DFT results

h-boron nitride, Mg$_{B}$, at the measured lattice, charge 0, spin 1/2, about C1 symmetry, nucleus: B with 3 N at 1.39 to 1.47 Å, 3.02 Å from the atom with the most spin; hybrid DFT (HSE06) (remark: in a test radical the isotropic part was over 25% off the all-electron value); ¹¹B isotropic HFCC -6.10 MHz; b(¹¹B) (A∥ = a + 2b) 1.13 MHz